DFT results

| compound | space group | case | functional | remark | result |
|---|---|---|---|---|---|
| MgO | Fm-3m | Li on Mg's site next to interstitial H, charge -1, spin 1/2, about C3v symmetry, nucleus: H with 1 Li at 1.69 Å, 3 O at 1.90 Å and 3 Mg at 1.97 Å, part of the defect and with the most spin | hybrid DFT (HSE06) | this charge is never the stable one | ¹H isotropic hyperfine coupling constant 1198 MHz; axial component b of the ¹H hyperfine tensor (with A∥ = a + 2b) 6.91 MHz; site spin magnetisation (Voronoi-cell integration) 0.528 electrons; s-orbital spin population in the atom's PAW sphere 0.307 electrons; local p-channel spin population (PAW-sphere projection) 0.001 electrons |
| zircon-type O$_4$SiZr | - | P atom occupying a Si lattice site adjacent to H at an interstitial site (P$_\text{Si}$–H$_\text{i}$), charge -1, spin 1/2, about C1 symmetry, nucleus: H with 1 P at 1.38 Å, part of the defect, 5.06 Å from the atom with the most spin | DD-PBE0 on HSE06 geometries | this charge is never the stable one | ¹H isotropic hyperfine coupling constant 0.58 MHz; axial component b of the ¹H hyperfine tensor (with A∥ = a + 2b) 0.70 MHz; site spin magnetisation (Voronoi-cell integration) 0.001 electrons |
| HfO$_4$Zr | No. 7 | Al atom occupying a Hf lattice site adjacent to H at an interstitial site (Al$_\text{Hf}$–H$_\text{i}$), polar orthorhombic phase, Hf and Zr in alternate (001) planes, charge -1, spin 1/2, about C1 symmetry, nucleus: H with 1 O at 0.98 Å and 1 Zr at 2.46 Å, part of the defect, 3.0 Å from the atom with the most spin | hybrid DFT (HSE06) | this charge is never the stable one | ¹H isotropic hyperfine coupling constant 4.05 MHz; axial component b of the ¹H hyperfine tensor (with A∥ = a + 2b) 1.68 MHz; site spin magnetisation (Voronoi-cell integration) 0.003 electrons; s-orbital spin population in the atom's PAW sphere 0.001 electrons |
| o-HfO$_2$ | No. 29 | Y atom occupying a Hf lattice site adjacent to H at an interstitial site (Y$_\text{Hf}$–H$_\text{i}$), charge -1, spin 1/2, about C1 symmetry, nucleus: H with 1 O at 1.53 Å, 2 Hf at 2.18 to 2.39 Å and 1 Y at 2.39 Å, part of the defect and with the most spin | PBEsol on HSE06 geometries | this charge is never the stable one; the electron may be partly the host's own | ¹H isotropic hyperfine coupling constant 682 MHz; axial component b of the ¹H hyperfine tensor (with A∥ = a + 2b) 7.35 MHz; site spin magnetisation (Voronoi-cell integration) 0.430 electrons |